Within r2SCAN, LiN (#71) is found to have a density ρ of 1.95 g cm⁻³, a formation energy ΔEcp relative to the most competing phases of -42 meV per atom, an atomisation energy per atom of 3.57 eV atom⁻¹ and a DOS at the Fermi level of 0.18 per eV per atom.

Within r2SCAN, potassium tetrafluorobromate (#140) is found to have a density ρ of 3.08 g cm⁻³, a formation energy ΔEcp relative to the most competing phases of -76 meV per atom and an atomisation energy per atom of 2.69 eV atom⁻¹.